| Compound | Symmetry | System | Functional | Remark | Result |
|---|---|---|---|---|---|
| PhSH adsorbed on bare θ-TaN(0001), ending in Ta | - | coverage 1.12 per nm², intact | r2SCAN+rVV10 | the surface is metastable, as it has a lower form; at best metastable, as a reacted form is lower in r2SCAN+rVV10 | shortest bond from adsorbate C to surface Ta 2.15 Å; shortest bond from adsorbate S to surface Ta 2.51 Å; shortest bond from adsorbate H to surface Ta 2.30 Å; largest change in C-C bond length on adsorption 0.120 Å; largest change in S-H bond length on adsorption 0.044 Å; largest change in C-H bond length on adsorption 0.036 Å |
| zircon-type hafnium silicate | - | B dopant on a Si site neighboring a vacant O site, in its lowest form at each charge | r2SCAN | not checked against measurements | relaxation volume (charge 0) -5.1 Å³ |
| aqueous equilibrium [Co(HO2)2(H2O)3] + HO2⁻ ⇌ [Co(HO2)3(H2O)3]⁻ | - | ligand, in any protonation state: peroxide | PBE0-D3(BJ)/SMD//B3LYP-D4 with 12 explicit outer waters | the same calculation in ωB97M-V/SMD missed its lab check; the method's mean absolute error on like measurements is 2.2 log units | log10 of the binding constant at 25 °C 3.4 |
| gaseous AlFBr | - | name: bromofluoroaluminium | ωB97X-D3(BJ) | - | Al-F distance 1.654 Å; Al-Br distance 2.256 Å; Br-Al-F angle 119 degrees |
| wurtzite GaN | P63mc | interstitial Ti, charge +2, spin 1, about C3v symmetry | r2SCAN on HSE06 geometries | - | net spin on all the Ga atoms 0.20 electrons; net spin on all the N atoms 0.40 electrons; net spin on all the Ti atoms 1.40 electrons |
| molybdenum | Im-3m, #229 | 71° mixed dislocation with Burgers vector 1/2⟨111⟩, Burgers vector 1/2⟨111⟩, line along ⟨111⟩, glide plane (110), dipole array with cores 22 Å apart | PBEsol | not checked against measurements | core energy (core radius b) 0.502 eV/Å; line energy (core and elastic parts) 1.577 eV/Å; prelogarithmic elastic factor 0.628 eV/Å; excess volume per unit length 2.9 Å³/Å |
| gaseous ZnCl2 | - | name: zinc dichloride | ωB97M-V//ωB97X-D3(BJ) | - | Cl 3p share of the orbital emptied by vertical ionization 97 %; root-mean-square radius of the orbital emptied by vertical ionization 2.3 Å |
| reaction 2 Rh(acac)3(g) + 15/2 Al(CH3)2Cl(g) → Rh2Al5(s) + 5/2 AlCl3(g) + 6 CH3CHCH2(g) + 6 C2H4(g) + 3/2 C2H2(g) + 12 CO(g) + 12 H2(g) | - | acac: acetylacetonate | ωB97M-V with measured sublimation enthalpies and rev-vdW-DF2's formation energy of the solid | this method missed its lab check | reaction enthalpy at 298 K 17.08 eV |
| clean m-HfO2(-111) | - | C atom (in C5HF6O2; bonded to 3 F and C; C-F 1.34 to 1.35 Å, C-C 1.55 Å) of reacted hexafluoroacetylacetone (enol) (split into C5HF6O2 (on Hf) and H (on O)), coverage 0.76 per nm² | HSE06 ΔSCF on r2SCAN+rVV10 geometries | not checked against measurements; other products may be lower | core-level C 1s binding-energy shift (relative to C bonded to 3 F and C in gaseous Hhfac, 1.32, 1.34, 1.35 and 1.54 Å from its heavy neighbours) -1.01 eV |
| gadolinium-doped wurtzite GaN (16.7% of cation sites) | - | stress-free, one quasi-random Ga40Gd8N48 cell | r2SCAN+rVV10 | - | mean Bader charge of Ga 1.64 e; mean Bader charge of Gd 1.90 e; mean Bader charge of N -1.68 e |
| Al2Hf6Pt | P-62m, #189 | r2SCAN structure | LAK + Boltzmann transport with a constant mean free path | the same calculation in r2SCAN missed its lab check; so anisotropic that a polycrystal's value can lie far from the mean | ordinary weak-field Hall coefficient at 295 K (negative if electron-like) (field along a) -4.01 ×10⁻¹⁰ m³/C; ordinary weak-field Hall coefficient at 295 K (negative if electron-like) (field along c) 20.3 ×10⁻¹⁰ m³/C; ordinary weak-field Hall coefficient at 295 K (negative if electron-like) (averaged over directions) 4.08 ×10⁻¹⁰ m³/C |
| gas-phase reaction Si(CH3)2(N(CH3)2)2 + SiH3NHSiH3 → Si(CH3)2(N(CH3)2)(N(SiH3)2) + HN(CH3)2 | - | second reactant: a molecular model of an imide bridge; surface modeled: silicon nitride | ωB97X-D3(BJ) | - | H-N distance (new bond in the second product) 1.01 Å; H-N Mayer bond order (new bond in the second product) 0.98 |